Simulation summary

Q: What does r²SCAN give for Ba4C2CuNaO10 in I-42m?
A: The highest lattice vibrational frequency is 1483 1/cm, the frequency of the uppermost LO branch as q → 0 is 1482 1/cm, the centroid of the phonon DOS is 400 1/cm, the θ_D (from mean phonon frequency) is 767 K, the largest phonon band gap is 317 1/cm and the energy of zero-point lattice vibrations is 74.4 meV/atom.